Simulation summary

* rhombohedral ZnCSe3 [R-3c]: r2SCAN meta-GGA volume 20.5 Å³ per atom